formula	space group	functional	result
Y₅Ir₂Zn	I4/mcm	r²SCAN	resistivity × MFP, worst axis 26.5 ×10⁻¹⁶ Ω m²
Mo₂Pt	I4₁/amd	r²SCAN	resistivity × MFP, worst axis 14.1 ×10⁻¹⁶ Ω m²
MnAu₅Zn₄	P4/mmm	r²SCAN	resistivity × MFP, worst axis 12.8 ×10⁻¹⁶ Ω m²; degree of transport spin polarisation 18 %
Ba2Au3Bi	Fmmm	r²SCAN	resistivity × MFP, worst axis 235 ×10⁻¹⁶ Ω m²